First-principles data

According to r²SCAN+rVV10, an N atom (in C11H24N3Zr; bonded to 2 C and Zr; N-C 1.44 to 1.45 Å, N-Zr 2.02 Å) of reacted ZrCp(NMe2)3 (turned into C11H24N3Zr (with H from the slab, on O)) on hydroxylated anatase TiO2(001), with 4.7 terminal OH per nm² (coverage 0.78 per nm²) (remark: the real surface's full reconstruction is left out; other products may be lower) has a height above the adsorbate-free surface's top heavy atom of 2.5 Å.

According to DFT-HSE06, V_N-Si_Al in aluminum nitride (AlN) (charge -3, spin 1/2, about Cs symmetry, nucleus: Al with 3 N at 1.91 to 1.93 Å and 1 Si at 2.35 Å, 2.35 Å from the atom with the most spin) (remark: the isotropic part lacks core polarization) has an isotropic ²⁷Al hyperfine coupling a of -29.0 MHz and an axial ²⁷Al hyperfine coupling b (A∥ = a + 2b) of 1.49 MHz.

According to PBEsol ΔSCF on r²SCAN+rVV10 geometries, an O atom (bonded to O, and to As of the surface) of intact adsorbed O3 on pristine GaAs (110) facet (at a coverage of 0.74/nm²) (remark: not checked against measurements; at best metastable, as a reacted form is lower; a bond of the surface opens; less sure, as electrons probably drifted into a level that the hole pulls down) has a core-level O 1s binding-energy shift (relative to O bonded to O in gaseous O3) of -4.69 eV.

At the harmonic transition-state theory on rev-vdW-DF2 level, the reaction Mo(C6H6)2* → Mo(C6H6)* + C6H6* on Mo/N-terminated β-Mo2N(001) (remark: this method missed its lab check on barriers; an adsorbed state has a lower form, perhaps behind a barrier; the path may rise further; a lower path, on which other bonds change too, may exist; only an estimate, as no saddle converged) shows a log10 of the forward rate constant in s⁻¹ (200 °C) of 0.3, a log10 of the forward rate constant in s⁻¹ (300 °C) of 2.5 and a log10 of the forward rate constant in s⁻¹ (400 °C) of 4.0.

At the r²SCAN+rVV10 level, the etch step (*Ge)2(*GeBr)GeBr + HF(g) → (*Ge)2(*GeBr)GeF + HBr(g) (HF replacing Br) on (2×1) Ge(100) with one bromine atom chemisorbed on each atom of the surface dimers (1.28 nm² surface cell) shows a length of the new Ge-F bond in the product of 1.75 Å.

According to r²SCAN+rVV10//rev-vdW-DF2, the reaction Hf(CH3O)(MeCp)2(CH3)* + H* → Hf(CH3O)(MeCp)2* + CH4* on Hf/N-terminated HfN(100) (remark: the same calculation in rev-vdW-DF2 missed its lab check; the barrier may be far too high, as the path may not begin at the reactant's lowest pose) has an activation barrier from the separately adsorbed reactants of 2.43 eV.

According to DFT-PBEsol, Co interstitial migration in magnesium oxide (MgO) (path: the lowest for long-range travel, charge +1) (remark: a rival form or path lies close; the supercell may bias an open shell's anisotropy; not checked against measurements) has a slope of the migration barrier with tensile biaxial strain in the (001) plane (minimum over orientations) of -201 meV/%, a slope of the migration barrier with tensile biaxial strain in the (001) plane (maximum over orientations) of 90 meV/%, a slope of the migration barrier with tensile strain under uniaxial stress along [110] (minimum over orientations) of -141 meV/% and a slope of the migration barrier with tensile strain under uniaxial stress along [110] (maximum over orientations) of 68 meV/%.

At the PBEsol on HSE06 geometries level, Ti_Si-Si_C in 4H-silicon carbide (4H polytype, charge +1, spin 1/2, on the quasi-cubic site of C and the quasi-cubic site of Si, about C3v symmetry, nucleus: Ti with 4 C at 1.97 to 2.16 Å and 4 Si at 2.49 to 2.57 Å, part of the defect, 2.49 Å from the atom with the most spin) (remark: transition-metal guests' couplings missed their lab check; much of the isotropic part may be the PAW potential's error; the orbital term is left out, and may be large) shows an isotropic ⁴⁷Ti hyperfine coupling a of 3.14 MHz.